Computed values

With transition-state theory on optB88-vdW//r2SCAN+rVV10, we obtain for MoF6 adsorbed on a full inhibitor layer of acetic acid (bound by AcOH + OH* → C2H3O2* + H2O; 5.4 per nm²) on amorphous Al2O3 with 7.2 OH per nm² (1.11 nm² cell, gas at 10 Pa) (remark: not checked against measurements; one patch of a glass that a learned potential made; the reference layer relaxed to a lower form; the slab has a lower form; with estimated vibrations) a base-10 logarithm of the equilibrium fractional coverage of the intact adsorbate at 400 °C, without reactions of -10.7. Calculations on the gas-phase dissociative electron attachment e⁻ + ZrCl(OMe)3 → ZrCl(OMe)2⁻ + OCH3 with PBE0-D3(BJ)//ωB97X-D3(BJ) (remark: not checked against measurements) yield a thermodynamic threshold energy at 0 K of 4.23 eV. Calculations on H at the Σ7 (321)[-111] symmetric tilt grain boundary in bcc Mo (1.08 solute atoms per nm²) with r2SCAN (remark: this method missed its lab check) yield a segregation energy at the most stable site, relative to the most stable site in bulk Mo (negative = bound) of -0.81 eV. Calculations on a Zn atom (bonded to 4 O; 3.29 Å from the defect) at interstitial H (charge +1; as a hydroxyl; nearest metals Zn at 2.4 Å, In at 2.6 Å, Zn at 2.6 Å, Zn at 2.8 Å and In at 2.9 Å) in low-density a-InGaZnO<sub>4</sub> (ρ = 5.24 g/cm³) with r2SCAN (remark: not checked against measurements; a learned potential made the glass; without the cell's charged background, about 0.2 eV higher per unit of positive charge; with the core hole its sign may differ) yield a ΔE<sub>B</sub>(Zn 1s, initial state) with respect to the pristine-film Zn average of -0.03 eV and an initial-state zinc 1s core-electron binding energy minus that of the same atom without the defect of 0.22 eV. Calculations on V_O–F complex near the a-Al<sub>2</sub>O<sub>3</sub>/a-InGaZnO<sub>4</sub> interface (0.4 Å from interface 2 on the amorphous Al<sub>2</sub>O<sub>3</sub> side) with HSE06 (remark: one site in one model; includes a wider rearrangement of the stack; an unsure charge correction; a lower structure may be missing; not checked against measurements) yield a binding energy (positive if bound) relative to interstitial F 4.2 Å into the amorphous Al<sub>2</sub>O<sub>3</sub>, Fermi level at the VBM of amorphous InGaZnO<sub>4</sub> of 1.26 eV, an E<sub>B</sub>, positive when bound, relative to interstitial F 4.2 Å deep in amorphous Al<sub>2</sub>O<sub>3</sub>, E<sub>F</sub> at the centre of the amorphous InGaZnO<sub>4</sub> gap of 1.26 eV and an E<sub>b</sub> (positive if bound) vs. interstitial F 4.2 Å into amorphous Al<sub>2</sub>O<sub>3</sub>, E<sub>F</sub> at the conduction band minimum of amorphous InGaZnO<sub>4</sub> of 1.26 eV. With RPBE, we obtain for Si substituting for Co at the coincidence interface of B20 CoSi(001) with bcc Ta(110) (1 antisite per 1.15 nm², 6:15 surface-cell coincidence, twist 1°, Ta strain 2.7% and -3.2%) (remark: not checked against measurements; an idealized interface, with no sites tried inside the Ta; the interface was relaxed in a higher electronic state) a minimum segregation energy over all sites, relative to a substitutional site in bulk CoSi (negative if bound) of -2.21 eV. Calculations on an O vacancy close to the o-Hf<sub>0.5</sub>Zr<sub>0.5</sub>O<sub>2</sub>(100)/a-SiO<sub>2</sub> heterointerface (at a depth of 4.4 Å in amorphous SiO<sub>2</sub> from interface 1, 2-fold coordinated by Si) with HISS (remark: one site in one model; a metastable level in HSE06; not converged with the cell's size; the same calculation in HSE06 missed its lab check) yield a trap energy above the o-Hf<sub>0.5</sub>Zr<sub>0.5</sub>O<sub>2</sub> valence band maximum, +2/+1 transition of 4.89 eV. Calculations on H2 adsorbed on Ru(0001) precovered with 5.9 C2H5 per nm² (1.02 nm² cell) with RPBE//rev-vdW-DF2 (remark: a rough estimate, and no saddle) yield an energy required to push the molecule through the adsorbed layer, relative to the gas of 0.57 eV. Calculations on one rhodium atom on an unsupported, defect-free monolayer of InSe with rev-vdW-DF2 on r2SCAN+rVV10 geometries (remark: not checked against measurements; a trap on the path costs more to leave) yield an E<sub>b</sub> for penetration through the sheet, from the landing site of 0.48 eV. Calculations on the reaction Ti(N(CH3)2)(NH3)* → Ti(N(CH3)2)* + NH3* on N/Ti-terminated TiN(100) with r2SCAN+rVV10//rev-vdW-DF2 (remark: this method puts whole depositions too far uphill) yield a ΔE<sub>rxn</sub> (species adsorbed separately) of 0.21 eV. With rev-vdW-DF2, we obtain for Zn in place of one W atom 1.5 Å below the W(100) surface a z(Zn) − z(top atoms of clean surface) of -1.49 angstrom, an off-center displacement of Zn of 0.13 angstrom, a d<sub>min</sub>(Zn–W) of 2.62 angstrom, a QTAIM charge of Zn of -0.06 e and a largest atomic displacement in the host lattice of 0.05 angstrom. With RPBE//rev-vdW-DF2, we obtain for atomic B on Si-terminated IrSi(011) (axes b < a < c) (remark: the same calculation in rev-vdW-DF2 missed its lab check) a formation energy relative to BH<sub>3</sub>(g) and H<sub>2</sub>(g) of -0.01 eV. With PBE0-D3(BJ), we obtain for the gas-phase reaction AsH2(vinyl) → AsH + C2H4 (remark: not checked against measurements; the products need a change of spin) a ΔH‡ (298 K), one step of 160.8 kJ/mol and a S<sub>TS</sub> − S<sub>reactants</sub> at 298 K and 1 bar, single step of 2 J/(mol K). With PBE0-D3(BJ)/SMD//B3LYP-D4 with no outer waters and a literature proton hydration energy, we obtain for the aqueous half-reaction [VOCl(H2O)4]⁺ + e⁻ ⇌ [VCl(OH)2(H2O)3] (remark: the same calculation in ωB97M-V/SMD missed its lab check; the method's mean absolute error on like measurements is 0.38 V) a standard-state reduction potential referenced to SHE of 0.27 V. With r2SCAN-D4//ωB97X-D3(BJ), we obtain for the gas-phase ion-pair formation e⁻ + FeCp(CO) → Fe(CO)⁺ + Cp⁻ + e⁻ (remark: not checked against measurements) a thermodynamic threshold energy at 0 K of 9.40 eV. With RPBE on r2SCAN geometries, we obtain for glide on (0001) with slip vector 1/3[11-20] in HfB<sub>2</sub> (P6/mmm) (interplanar spacing 1.74 Å at the slip plane) (remark: not checked against measurements) an unstable stacking fault energy γ<sub>usf</sub> with relaxation only normal to the slip plane of 3318 mJ/m². With r2SCAN+rVV10, we obtain for SiMe3(NMe2) adsorbed on bare monoclinic WO3(001) (intact molecule, surface coverage 0.92 nm^-2) a d<sub>min</sub>(N_ads-W_surf) of 2.62 angstrom, a largest Si-N bond length change upon adsorption of 0.081 angstrom, a largest C-N bond length change upon adsorption of 0.039 angstrom and a largest C-H bond length change upon adsorption of -0.011 angstrom. Calculations on the reaction Ta(C<sub>2</sub>H<sub>5</sub>)I<sub>4</sub>* + H* → TaI<sub>4</sub>* + C<sub>2</sub>H<sub>6</sub>* on Al-terminated Al<sub>3</sub>Ta(110) with harmonic transition-state theory on RPBE//rev-vdW-DF2 yield a 200 °C forward rate constant per site at unit coverages, log10(k/s⁻¹) of 5.9, a 300 °C forward rate constant per site at unit coverages, log10(k/s⁻¹) of 7.1, a 400 °C forward rate constant per site at unit coverages, log10(k/s⁻¹) of 8.0 and a log10 of the reverse reaction rate per site in s⁻¹ at unit coverages and 300 °C of -11.7. With ωB97M-V//r2SCAN+rVV10 with a CCSD(T) cluster correction, we obtain for the reaction GeH2(g) + H* → GeH3* (insertion in a surface bond) at a surface Ge atom on H-covered Ge(110) (surface supercell of 1.36 nm²) (remark: not checked against measurements) an E<sub>a</sub> from the adsorbed state of 0.10 eV, an E<sub>TS</sub> − E(separated reactants) of -0.63 eV and an energy barrier of the reverse step of 1.57 eV. Calculations on the O<sub>N</sub>–N<sub>O</sub> center in Si<sub>2</sub>N<sub>2</sub>O (Cmc2<sub>1</sub>) (charge -2, atom: O with 3 Si at 1.76 to 2.27 Å, part of the defect) with r2SCAN yield a QTAIM atomic charge of O in the ground state of -1.62 e and a Δq<sub>Bader</sub>(O) relative to the pristine bulk of 0.02 e. Calculations on the reaction O-H* + MgCp2 → O-Mg(C5H5)* + CpH (first ligand exchange) on hydroxylated MgO(111), with 13.1 bridging OH per nm² (0.91 nm² cell) with transition-state theory on rev-vdW-DF2//r2SCAN+rVV10 (remark: r2SCAN+rVV10 missed its lab check on barriers; a higher saddle may lie on the way; crowded by its periodic images) yield a log10 of the rate constant in s⁻¹ from the adsorbed state at 100 °C of 3.1, a log10 of the rate constant in s⁻¹ from the adsorbed state at 200 °C of 5.2, a log10 of the rate constant in s⁻¹ from the adsorbed state at 300 °C of 6.5 and a log10 of the rate constant in s⁻¹ from the adsorbed state at 400 °C of 7.5. Calculations on the gas-phase dissociative ionization e⁻ + MoCl5(NHMe) → MoCl4(NHMe) + Cl⁺ + 2 e⁻ with B2GP-PLYP-D3(BJ)//ωB97X-D3(BJ) (remark: not checked against measurements) yield a thermodynamic threshold energy at 0 K of 14.55 eV. Calculations on an Ir<sub>Hf</sub> center in monoclinic HfO<sub>2</sub> (P2<sub>1</sub>/c) (N↑ − N↓ equivalent to 0 μB at q = -1 and 1 μB at q = -2) with HSE06 (remark: a lower electronic state was found; one charge is never the lowest (negative U); such values missed their lab check) yield a reorganisation energy λ for q = -1, starting at the q = -2 equilibrium geometry of 3.18 eV. With r2SCAN ΔSCF on r2SCAN+rVV10 geometries, we obtain for a surface Co atom (bonded to 9 Co, and to 2 C of the adsorbate; 0.1 Å above the adsorbate-free surface's top heavy atom; one of 2 alike) beside reacted thiophene (rearranged) on clean Co(0001) surface (coverage 1.19 × 10¹⁴ cm⁻²) (remark: its lab check passed, but had no case like this; its calibration, in a metal, may not carry over; other products may be lower; about the mean of a spin-split line) a Co 2p3/2 core-level binding energy relative to E<sub>F</sub> (calibrated against one experimental peak) of 778.41 eV. Calculations on a Ru atom (bonded to 4 O, and to Rh of the surface) of intact adsorbed RuO4 on clean Rh(111) surface (coverage 1.01 × 10¹⁴ cm⁻²) with r2SCAN+rVV10 (remark: partly dissociated, with a bond stretched by over 18%; at best metastable, as a reacted form is lower) yield a shortest Ru-O bond distance of 1.66 angstrom, a largest bond length d(Ru–O) of 2.05 angstrom, an interatomic distance of the Ru-Rh bond (adsorbate to substrate) of 2.40 angstrom and a height along the surface normal, measured from the adsorbate-free slab's topmost heavy atom of 2.1 angstrom. Calculations on an undercoordinated Si atom with one dangling bond and one bond each to Ge, O and Si in the vicinity of the interface of SiO<sub>2</sub> with strained Si<sub>0.5</sub>Ge<sub>0.5</sub>(001) lattice-matched to Si (0.7 Å into the Si0.5Ge0.5 from interface 2, total charge 0, reaction: Si• + H2 → Si-H + H) with HSE06 + transition-state theory with a kT/h prefactor (remark: one path at one site in one model; the released atom ends up bonded, not free; this method missed its lab check) yield a base-10 logarithm of the zero-point-corrected forward rate in s⁻¹ at 125 °C of 8.8, a base-10 logarithm of the zero-point-corrected forward rate in s⁻¹ at 400 °C of 10.7, a log10 of the ZPE-corrected reverse rate constant in s⁻¹ at 125 °C of 7.1 and a log10 of the ZPE-corrected reverse rate constant in s⁻¹ at 400 °C of 9.7. Calculations on a Ti<sub>Zr</sub> center in HfZrO<sub>4</sub> (Cmmm) with r2SCAN yield a shortest Ti–O bond length, q = +1 of 1.87 angstrom, an off-center displacement of Ti (charge state +1) of 0.20 angstrom, a shortest Ti–O bond length, q = -2 of 2.14 angstrom and an off-center displacement of Ti (charge state -2) of 0.01 angstrom. Calculations on an isolated pair of neutral S and Kr atoms (lowest electronic state found, spin-unrestricted) with scalar-relativistic r2SCAN yield an expectation value of the S² operator with the atoms 1.1 Å apart of 0.00, an expectation value of the S² operator with the atoms 1.2 Å apart of 0.00, an expectation value of the S² operator with the atoms 1.3 Å apart of 0.00, an expectation value of the S² operator with the atoms 1.4 Å apart of 0.00, an expectation value of the S² operator with the atoms 1.5 Å apart of 0.00 and an expectation value of the S² operator with the atoms 1.6 Å apart of 0.00. Calculations on the elementary step CCN* → CN* + C* on Al-terminated θ-phase CuAl<sub>2</sub>(001) with r2SCAN+rVV10//rev-vdW-DF2 (remark: not checked against measurements; the surface itself rearranges) yield a ΔE<sub>rxn</sub> (species adsorbed separately) of 0.87 eV. Calculations on interstitial Na in Dy2O3 (Ia-3) (with the pure elements as reservoirs) with r2SCAN with HSE06 band edges (remark: a lower state may be missing; the guest's 4f shell is frozen; not checked against measurements) yield a defect formation energy E^f for a mid-gap Fermi level of 0.47 eV and a defect charge state q (E<sub>F</sub> at midgap) of 1 e. With r2SCAN, we obtain for polar orthorhombic (Pca21) Hf0.5Zr0.5O2 with Y on 6.25% of the cation sites and compensating vacancies on 1.56% of the O sites ((001) film at -3% biaxial strain, one quasi-random Hf15Zr15Y2O63 cell, uniform polarization reversal through the tetragonal structure) (remark: the same calculation in r2SCAN+rVV10 missed its lab check; real films switch at far lower fields) a forward intrinsic coercive field (maximum-slope estimate from the switching path) of 10.7 MV/cm and an intrinsic coercive field for backward switching, from the steepest slope of the energy path of 8.3 MV/cm. Calculations on the elementary step CHCHCCCHCHC* + * → CCHCHC* + CHCHC* on Ir(211) with RPBE//rev-vdW-DF2 (remark: not checked against measurements) yield a ΔE<sub>rxn</sub> (species adsorbed separately) of -0.84 eV.